BiGaO3 [Pcca], +2.4% uniaxial strain along [001] by DFT-PBEsol -> strain energy E_s 1.548 meV per atom, uniaxial normal stress (compression negative) 1.494 GPa